Simulation summary

r2SCAN predicts that Cu2InAlS2Se2 (P1) has a lowest optical phonon at the zone centre (negative if imaginary) of 66.96 cm⁻¹.